Computed values

- AuCa₂N (R3m): GW (G₀W₀@r2SCAN) calculated band gap E_g 1.0 eV
- MgZnO2 (P-6m2), at 3 GPa: rigid-ion Morse (force field) volume per atom 11 A^3/atom
- In₅P₃As₂ (Imm2): PET-MAD-S 1.6+D3(BJ) (machine-learned potential) Debye temperature derived from elastic moduli 259.1 K
- Zn₂CdTe₃ (P3m1): hybrid DFT (HSE06) calculated band gap E_g 1.7 eV
- InAg₂Au₂ (C2/m): DFT (PBEsol) lowest optical phonon frequency at Γ (imaginary shown as negative) 68.72 cm⁻¹, electron-phonon coupling strength λ 0.310, electron mean free path λ (300 K) 17.18 nm
- Ti₆BSb₂ (P6̄2m): hybrid DFT (HSE06) calculated band gap E_g 0.0 eV
- Ba₆Se₃TeS₂ (C2/m), ε_biax = -3% in the (001) plane, all other strains zero: DFT (r2SCAN) ⟨d_NN⟩ 3.183 Å, smallest first-neighbour distance of selenium 3.218 Å, longest Se–X distance (X = first-shell neighbor) 3.322 Å
- ZnCa₂O₂ClBr (I4mm): DFT (r2SCAN) static dielectric constant 14
- MgSe (P42/mnm), +1.6% biaxial strain in the (100) plane, other dimensions held: GAM static dielectric constant 8
- RhNaO₂ (R3m): DFT (r2SCAN) ΔH_f -1.3 eV per atom
- AuAlS2 (I-42d): SevenNet-l3i5 (machine-learned potential) lowest optical phonon frequency at Γ (imaginary shown as negative) -42.24 cm⁻¹
- Sr₃GeO (Imma): hybrid DFT (HSE06) calculated lowest direct band-gap energy E_dir 0.583 eV, hole conductivity effective mass (directional harmonic mean) 0.123 m0